Calculated properties

Compound & Space group & Case & Functional & Remark & Result \\
\hline
monoclinic ordered BeSnP₁.₅As₀.₅ & C2, #5 & ε_biax = +1.2% in the (001) plane & r²SCAN & without LO-TO splitting & top zone-centre optical mode 540 cm^-1 \\
Mg3HgTe4 & P-43m & - & GGA-PBEsol & - & B0 37 GPa \\
MgGeBi2 & I-42d & - & SG4 & - & atomic volume 33.8 A^3/atom \\
Mg2Hf4CN & P-3m1 & on the lattice of Mg2Ti4CN & GGA-PBEsol & - & intrinsic resistivity at 300 K 28.6 μΩ·cm \\